Simulation summary

| compound | case | functional | Hirshfeld partial charge on tin [e] | net charge on each F atom from Hirshfeld population analysis [e] | Hirshfeld partial charge on bromine [e] |
|---|---|---|---|---|---|
| gaseous SnF2Br⁻ | singlet, anion of: bromodifluorotin | ωB97X-D3(BJ) | 0.20 | -0.39 | -0.42 |